Simulation summary

| formula | symmetry | case | functional | remark | result | experimental value |
|---|---|---|---|---|---|---|
| TiSi | Cmcm, orthorhombic | partner: GaN(10-10), face: (0 1 0) | r2SCAN+rVV10 | - | work of adhesion to GaN(10−10) by r2SCAN+rVV10 2.36 J/m²; wetting ratio with GaN(10−10) by r2SCAN+rVV10 0.51; energy of the interface with GaN(10−10) by r2SCAN+rVV10 2.02 J/m² | - |
| D022 TiAl₃ | - | - | r2SCAN meta-GGA | - | shear modulus 97 GPa; Young's modulus 228 GPa | shear modulus = 93 GPa (tI8, polycrystal, average of single-crystal constants), Young's modulus = 216 GPa (DO_22, 298 K) |
| ThIr₅(112̄1) on a BAs(110) substrate | - | - | r2SCAN+rVV10 | this method failed a lab check: work of separation | work of separation 3.11 J/m² | - |
| MgAl₂O₄(111) on a Li₂O(111) substrate | - | - | r2SCAN+rVV10 | - | work of separation 2.94 J/m²; shortest distance across 1.71 Å; interface dipole -0.524 eV | - |
| In₂AsP(110) with an Y₃Si₅ overlayer | - | - | r2SCAN with HSE06 band edges | this method failed a lab check: a barrier's change between two contacts on one III–V crystal; this method failed a lab check: a barrier's change between two nitrides or other such compounds on Si or Ge | electron barrier -0.350 eV; hole barrier 1.10 eV | - |
| Ta2NiRu | Fm-3m | - | r2SCAN meta-GGA | - | magnetic moment 0.00 μB/atom | - |
| Ti5Ge3 on GaP(001) | - | - | r2SCAN meta-GGA | - | interface energy 0.283 J/m² | - |
| ZnS(001) with a Ti₂AlN overlayer | - | - | r2SCAN with HSE06 band edges | this method failed a lab check: a barrier's change between two contacts on one III–V crystal; this method failed a lab check: a barrier's change between two nitrides or other such compounds on Si or Ge | electron barrier 0.818 eV; hole barrier 2.54 eV | - |
| Al₃Ba in contact with amorphous Al₂O₃ | - | - | r2SCAN meta-GGA | a learned potential made the glass; this method failed a lab check: effective work function on HfO₂ | effective work function 3.31 eV | - |
| Pt₂Si(101) on a MnIr(110) substrate | - | - | r2SCAN+rVV10 | - | work of separation 3.54 J/m²; shortest distance across 2.46 Å; contact potential 0.122 eV | - |
| junction between In₀.₄₃₇₅Ga₀.₅₆₂₅As₀.₅Sb₀.₅ and AlSb, coherently strained to (001)-oriented InAs | - | - | HSE06+SOC | - | electron barrier from the first layer into the second 0.921 eV; hole barrier from the first layer into the second 0.165 eV; calculated first layer's gap 0.334 eV; calculated second layer's gap 1.42 eV | - |
| Na₄AlSi₇ON₁₁ | P3₁, trigonal | - | HSE06 hybrid DFT | - | calculated least direct gap 5.38 eV | - |
| interface between Sn(100) and LaPO₄(010) | - | - | r2SCAN+rVV10 | - | spacing 2.34 Å | - |
| junction between ZnSTe (50% Te) and AlGaP (75% Al), coherently strained to (110)-oriented GaAs₀.₇₁P₀.₂₉ | - | - | HSE06+SOC | this method failed a lab check: barrier for electrons | electron barrier from the first layer into the second -0.417 eV | - |
| Fm-3m BaSe(100) on P42/mnm MnF2(110) | - | - | r2SCAN+rVV10 | - | work of separation 0.601 J/m²; shortest distance across 2.83 Å; interface dipole -1.18 eV | - |
| Al(100) on a Ba₄Sb₂O(001) substrate | - | - | r2SCAN+rVV10 | - | shortest distance across 2.74 Å; interface dipole 1.23 eV | - |